delta-titanium nitride, complex of a Ti vacancy defect and a substitutional Mn impurity at the Ti site (Vac_Ti–Mn_Ti), ground-state configuration along the migration path; DFT-PBEsol (remark: a rival form or path lies close; not checked against measurements); trace of the relaxation volume tensor -5.7 Å³
ZB gallium arsenide, complex of an interstitial H atom and a substitutional Te impurity at the As site (H_i–Te_As), lowest-energy configuration for each charge state; DFT-HSE06 (remark: the pair may not be bound); relaxation volume in charge state +2 with the Fermi level at the valence band maximum 27.7 Å³; trace of the relaxation volume tensor for q = +2, EF at the CBM 65.5 Å³; min. slope of formation energy vs. (001) biaxial tensile strain across orientational variants of the defect, q = +2, EF = VBM -148 meV/%; biaxial strain coefficient of the defect formation energy ((001) plane, tensile positive), highest value over all orientations, charge state +2, Fermi energy at the valence-band edge -132 meV/%; lowest slope of formation energy vs. tensile strain among defect orientations, uniaxial stress along [110], charge +2, Fermi level at the valence band maximum -87 meV/%; max. dE_f/dε over orientations (uniaxial stress ∥ [110], tensile ε > 0, q = +2, EF = E_VBM) -59 meV/%
hexagonal NbN (niobium nitride) (space group P-6m2), diffusion of interstitial O, highest saddle point on the [001] migration path, O adjacent to 3 N and 6 Nb; DFT-r2SCAN (remark: rough, from a coarse k-mesh); trace of the relaxation volume tensor 7.7 Å³
β-silicon nitride (space group P6_3/m), complex of a Si antisite on the N site and a substitutional Al impurity at the Si site (Si_N–Al_Si), lowest-energy configuration for each charge state; DFT-HSE06 (remark: the pair may not be bound; not checked against measurements); Ω_rel at q = 0 19.0 Å³; biaxial strain coefficient of the formation energy, (001) plane, tensile strain positive, charge state q = 0 -710 meV/%; lowest slope of formation energy vs. tensile strain among defect orientations, uniaxial stress along [100], charge 0 -234 meV/%; rate of change of the formation energy with uniaxial-stress tensile strain along [100], q = 0, highest value over orientations -176 meV/%
monoclinic hafnium oxide (space group P2_1/c), complex of a substitutional Sn impurity at the Hf site and a substitutional Nb impurity at the Hf site (Sn_Hf–Nb_Hf), lowest-energy configuration for each charge state; DFT-HSE06 (remark: not checked against measurements); relaxation volume in charge state +1 with the Fermi level at the valence band maximum -2.9 Å³; trace of the relaxation volume tensor for q = +1, EF at the CBM -2.8 Å³; dE_f/dε_∥ ((001) biaxial strain, tension positive, charge state +1, EF = E_VBM) 152 meV/%; strain derivative of the defect formation energy under uniaxial tension along [100], charge state +1, Fermi level at the VBM 64 meV/%
cubic Sc2O3 (space group Ia-3), F on O's site next to a vacancy of O, in the lowest form on its migration path; DFT-PBEsol (remark: the pair may not be bound; a rival form or path lies close; not checked against measurements); relaxation volume in charge state +3 with the Fermi level at the valence band maximum 5.4 Å³; trace of the relaxation volume tensor for q = +3, EF at the CBM 8.3 Å³
wurtzite gallium nitride, complex of a substitutional Fe impurity at the Ga site and a substitutional F impurity at the N site (Fe_Ga–F_N), lowest-energy configuration for each charge state; DFT-r2SCAN (remark: not checked against measurements); relaxation volume in charge state +1 with the Fermi level at the valence band maximum 7.6 Å³; trace of the relaxation volume tensor for q = +1, EF at the CBM 13.3 Å³; dE_f/dε_∥ ((001) biaxial strain, tension positive, charge state +1, EF = E_VBM) -182 meV/%; lowest slope of formation energy vs. tensile strain among defect orientations, uniaxial stress along [100], charge +1, Fermi level at the valence band maximum -66 meV/%; max. dE_f/dε over orientations (uniaxial stress ∥ [100], tensile ε > 0, q = +1, EF = E_VBM) -53 meV/%
wurtzite AlN (space group P63mc), Be on Al's site next to Ge on Al's site, in its lowest form at each charge; DFT-r2SCAN (remark: the pair may not be bound; not checked against measurements); relaxation volume in charge state -2 with the Fermi level at the valence band maximum 5.6 Å³; trace of the relaxation volume tensor for q = -2, EF at the CBM -7.9 Å³; dE_f/dε_∥ ((001) biaxial strain, tension positive, charge state -2, EF = E_VBM) -182 meV/%; strain derivative of the defect formation energy under uniaxial tension along [100], charge state -2, Fermi level at the VBM -65 meV/%
hexagonal lanthanum oxide (space group P-3m1), complex of a substitutional N impurity at the O site and a substitutional Al impurity at the La site (N_O–Al_La), lowest-energy configuration for each charge state; DFT-HSE06 (remark: not checked against measurements); relaxation volume in charge state -1 with the Fermi level at the valence band maximum -0.6 Å³; trace of the relaxation volume tensor for q = -1, EF at the CBM -1.5 Å³; dE_f/dε_∥ ((001) biaxial strain, tension positive, charge state -1, EF = E_VBM) 144 meV/%; lowest slope of formation energy vs. tensile strain among defect orientations, uniaxial stress along [100], charge -1, Fermi level at the valence band maximum 20 meV/%; max. dE_f/dε over orientations (uniaxial stress ∥ [100], tensile ε > 0, q = -1, EF = E_VBM) 27 meV/%
zinc-blende cadmium telluride, substitutional In impurity at the Cd site (In_Cd), lowest-energy configuration for each charge state; DFT-r2SCAN (remark: not checked against measurements); relaxation volume in charge state +1 with the Fermi level at the valence band maximum 7.0 Å³; trace of the relaxation volume tensor for q = +1, EF at the CBM 19.7 Å³; dE_f/dε_∥ ((001) biaxial strain, tension positive, charge state +1, EF = E_VBM) -11 meV/%; strain derivative of the defect formation energy under uniaxial tension along [110], charge state +1, Fermi level at the VBM -6 meV/%
4H-silicon carbide, complex of a substitutional B impurity at the C site and a substitutional Al impurity at the Si site (B_C–Al_Si), lowest-energy configuration for each charge state; DFT-r2SCAN (remark: not checked against measurements); Ω_rel at q = 0 8.1 Å³; biaxial strain coefficient of the formation energy, (001) plane, tensile strain positive, charge state q = 0 -158 meV/%; lowest slope of formation energy vs. tensile strain among defect orientations, uniaxial stress along [100], charge 0 -142 meV/%; rate of change of the formation energy with uniaxial-stress tensile strain along [100], q = 0, highest value over orientations -24 meV/%
baddeleyite (zirconia), complex of a substitutional Y impurity at the Zr site and a substitutional Ta impurity at the Zr site (Y_Zr–Ta_Zr), lowest-energy configuration for each charge state; HSEsol (remark: not checked against measurements); relaxation volume in charge state +1 with the Fermi level at the valence band maximum 1.0 Å³; trace of the relaxation volume tensor for q = +1, EF at the CBM 2.1 Å³
rutile germanium dioxide (space group P4_2/mnm), complex of a substitutional Si impurity at the Ge site and a substitutional Ga impurity at the Ge site (Si_Ge–Ga_Ge), lowest-energy configuration for each charge state; HSEsol (remark: not checked against measurements); relaxation volume in charge state -1 with the Fermi level at the valence band maximum -1.6 Å³; trace of the relaxation volume tensor for q = -1, EF at the CBM -9.9 Å³; dE_f/dε_∥ ((001) biaxial strain, tension positive, charge state -1, EF = E_VBM) 21 meV/%; strain derivative of the defect formation energy under uniaxial tension along [100], charge state -1, Fermi level at the VBM 5 meV/%
sapphire (alumina), complex of a substitutional Zr impurity at the Al site and a substitutional N impurity at the O site (Zr_Al–N_O), lowest-energy configuration for each charge state; DD-r2SCAN (remark: not checked against measurements); relaxation volume in charge state +1 with the Fermi level at the valence band maximum 12.5 Å³; trace of the relaxation volume tensor for q = +1, EF at the CBM 20.6 Å³
Ta (space group Im-3m), Ge on Ta's site next to a vacancy of Ta, in the lowest form on its migration path; RPBE (remark: the same calculation in PBEsol missed its lab check); trace of the relaxation volume tensor -11.7 Å³
monoclinic gallium oxide, complex of a substitutional Li impurity at the Ga site and a substitutional Fe impurity at the Ga site (Li_Ga–Fe_Ga), lowest-energy configuration for each charge state; DFT-HSE06 (remark: not checked against measurements); relaxation volume in charge state -1 with the Fermi level at the valence band maximum 0.2 Å³; trace of the relaxation volume tensor for q = -1, EF at the CBM -7.2 Å³
Cu2O (space group Pn-3m), Zn on Cu's site next to Zn on Cu's site, in its lowest form at each charge; DFT-HSE06 (remark: not checked against measurements); relaxation volume in charge state +1 with the Fermi level at the valence band maximum 6.3 Å³; trace of the relaxation volume tensor for q = +1, EF at the CBM 10.1 Å³
rhombohedral lanthanum aluminate (space group R-3c), complex of a substitutional Si impurity at the Al site and a substitutional Mg impurity at the Al site (Si_Al–Mg_Al), lowest-energy configuration for each charge state; HSEsol (remark: rough, as the host's stress is far from linear; not checked against measurements); relaxation volume in charge state +2 with the Fermi level at the valence band maximum 3.9 Å³; trace of the relaxation volume tensor for q = +2, EF at the CBM 0.4 Å³
zinc-blende ZnS, interstitial Al atom (Al_i), ground-state configuration along the migration path; DFT-HSE06 (remark: a rival form or path lies close; not checked against measurements); relaxation volume in charge state +1 with the Fermi level at the valence band maximum 19.9 Å³; trace of the relaxation volume tensor for q = +1, EF at the CBM 30.0 Å³
MgO (space group Fm-3m), Al on Mg's site next to a vacancy of Mg, in its lowest form at each charge; HSEsol (remark: not checked against measurements); Ω_rel at q = 0 -2.9 Å³
HfZrO4 (space group Pc), F on O's site next to La on Hf's site, an ordered alloy, in its lowest form at each charge; DFT-r2SCAN (remark: not checked against measurements); relaxation volume in charge state -1 with the Fermi level at the valence band maximum 16.6 Å³; trace of the relaxation volume tensor for q = -1, EF at the CBM 14.5 Å³
MoN (space group Pnma), O migration by the interstitial mechanism, at rest O takes a site of N and pushes that atom out, at the highest saddle for diffusion along [010], O next to 2 Mo and 2 N; DFT-r2SCAN (remark: rough, from a coarse k-mesh); trace of the relaxation volume tensor 14.9 Å³
cubic NbC (niobium carbide) (space group Fm-3m), diffusion of interstitial B, rate-limiting transition state for 3D diffusion, B adjacent to 2 C; DFT-r2SCAN (remark: rough, from a coarse k-mesh); trace of the relaxation volume tensor 10.9 Å³
zircon-type hafnium silicate, interstitial Ag atom (Ag_i), ground-state configuration along the migration path; DFT-r2SCAN (remark: a rival form or path lies close; not checked against measurements); Ω_rel at q = 0 14.8 Å³
CuAu-I ordered InGaAs2 (space group P-4m2), S on As's site next to a vacancy of Ga, an ordered alloy, in its lowest form at each charge; DFT-r2SCAN (remark: not checked against measurements); relaxation volume in charge state -1 with the Fermi level at the valence band maximum -15.6 Å³; trace of the relaxation volume tensor for q = -1, EF at the CBM -31.0 Å³; dE_f/dε_∥ ((001) biaxial strain, tension positive, charge state -1, EF = E_VBM) 50 meV/%; strain coefficient of the formation energy (tension positive) for uniaxial loading along [100] of the tetragonal cell with free lateral relaxation, most negative or least positive over orientations, charge -1, Fermi level at EV 22 meV/%; upper limit over orientations of the formation energy vs. tensile strain slope, [100] uniaxial stress in the tetragonal setting, charge -1, Fermi energy at the valence band edge 28 meV/%
zinc-blende InP (space group F-43m), P on In's site next to Sn on In's site, in its lowest form at each charge; DD-r2SCAN; relaxation volume in charge state +1 with the Fermi level at the valence band maximum -9.7 Å³; trace of the relaxation volume tensor for q = +1, EF at the CBM 4.3 Å³; min. slope of formation energy vs. (001) biaxial tensile strain across orientational variants of the defect, q = +1, EF = VBM 28 meV/%; biaxial strain coefficient of the defect formation energy ((001) plane, tensile positive), highest value over all orientations, charge state +1, Fermi energy at the valence-band edge 45 meV/%; lowest slope of formation energy vs. tensile strain among defect orientations, uniaxial stress along [110], charge +1, Fermi level at the valence band maximum -23 meV/%; max. dE_f/dε over orientations (uniaxial stress ∥ [110], tensile ε > 0, q = +1, EF = E_VBM) 53 meV/%
zinc-blende gallium phosphide (space group F-43m), Ga antisite on the P site (Ga_P), lowest-energy configuration for each charge state; DFT-r2SCAN (remark: not checked against measurements); relaxation volume in charge state -2 with the Fermi level at the valence band maximum 8.3 Å³; trace of the relaxation volume tensor for q = -2, EF at the CBM 14.4 Å³; dE_f/dε_∥ ((001) biaxial strain, tension positive, charge state -2, EF = E_VBM) -52 meV/%; strain derivative of the defect formation energy under uniaxial tension along [110], charge state -2, Fermi level at the VBM -26 meV/%
cubic WN (tungsten mononitride) (space group Pm-3m), interstitial He atom (He_i), ground-state configuration, He adjacent to 6 N; DFT-r2SCAN (remark: rough, from a coarse k-mesh); trace of the relaxation volume tensor 1.5 Å³
diamond cubic silicon (space group Fd-3m), complex of a substitutional In dopant and a substitutional Au dopant (In_Si–Au_Si), lowest-energy configuration for each charge state; DD-r2SCAN; relaxation volume in charge state -1 with the Fermi level at the valence band maximum 13.8 Å³; trace of the relaxation volume tensor for q = -1, EF at the CBM 16.6 Å³; min. slope of formation energy vs. (001) biaxial tensile strain across orientational variants of the defect, q = -1, EF = VBM -149 meV/%; biaxial strain coefficient of the defect formation energy ((001) plane, tensile positive), highest value over all orientations, charge state -1, Fermi energy at the valence-band edge -88 meV/%; lowest slope of formation energy vs. tensile strain among defect orientations, uniaxial stress along [110], charge -1, Fermi level at the valence band maximum -152 meV/%; max. dE_f/dε over orientations (uniaxial stress ∥ [110], tensile ε > 0, q = -1, EF = E_VBM) 12 meV/%
TiSi2 (space group Cmcm), N trapped at a vacancy of Si, the lowest of the inequivalent Si sites, N next to 3 Si and 2 Ti; DFT-r2SCAN (remark: rough, from a coarse k-mesh); trace of the relaxation volume tensor 4.2 Å³
zinc-blende aluminum arsenide (space group F-43m), interstitial Ti atom (Ti_i), ground-state configuration along the migration path; DFT-r2SCAN (remark: not checked against measurements); relaxation volume in charge state +1 with the Fermi level at the valence band maximum 9.1 Å³; trace of the relaxation volume tensor for q = +1, EF at the CBM 6.0 Å³
cubic Ni3Si (trinickel silicide) (space group Pm-3m), diffusion of interstitial Ar, kick-out geometry at rest (Ar replaces Si, which is ejected), at the highest saddle point of 3D diffusion, nearest neighbours 9 Ni + 4 Si, Ni host atoms relaxed off their sites; DFT-r2SCAN (remark: rough, from a coarse k-mesh); trace of the relaxation volume tensor 32.1 Å³